formula, symmetry, case, theory, remark, result
a-InGaZnO4 cooled at a rate of 3 × 10¹² K/s, -, "O atom (neighbours Zn at 2.14 Å (which has 4 O), In at 2.28 Å (6 O), In at 2.30 Å (6 O), In at 2.33 Å (6 O), In at 2.42 Å (6 O)), defect-free, quenched sample 4, 1 eV broadening, energy scale calibrated to ZnO's measured peak", r2SCAN with a full core hole, such values missed their lab check; a learned potential made the glass, "O K-edge absorption threshold (taken at a cross-section of 0.25 Mb) 531.75 eV; O K-edge XAS intensity-weighted average energy (IWAE, 528–548 eV) 537.67 eV; oxygen K-shell absorption peak energy Ep (only peak) 533.5 eV"
"dried amorphous SiO2 with strained, exposed Si sites, 1.4 free OH/nm² and adsorbed RuO4", -, "coverage 0.69 per nm², intact", RPBE-D3//r2SCAN+rVV10, "the same calculation in r2SCAN+rVV10 missed its lab check; one small patch, and a learned potential made the glass; the surface is metastable, as it has a lower form", adsorbate binding energy Eb (more negative = stronger binding) -0.51 eV
MoP (molybdenum phosphide), P-6m2, "freestanding 0.92-nm-diameter nanowire oriented along the [10-10] direction, 26 atoms per repeat, as Mo13P13", PBEsol on rescaled r2SCAN geometries, this method missed its lab check on elements' work functions, workfunction ϕ 4.36 eV
NiSi(111) slab with one S atom substituted at the Ni site 1.7 Å below its Ni/Si-terminated surface, -, "axes b < a < c, S relaxes off the site", rev-vdW-DF2, "a host atom moved far off its site; metastable, as the impurity lies lower away from the site", height of the sulfur atom over the uppermost atoms of the pristine surface -0.09 Å; off-center displacement of S 1.86 Å; nearest-neighbor S–Ni distance 2.24 Å; nearest-neighbor S–Si distance 2.29 Å; q_Bader(S) -0.87 e; largest atomic displacement in the host lattice 1.49 Å